DFT results

Within r²SCAN, a (11-21) slab of YCuAl (P-62m) (Al termination above Cu and, on the other side, 2 Cu termination above 2 Y) is found to have a surface energy γ̄ (mean of top and bottom surfaces) of 1.38 J/m² and an average isotropic surface stress (positive = tensile) of 1.0 N/m.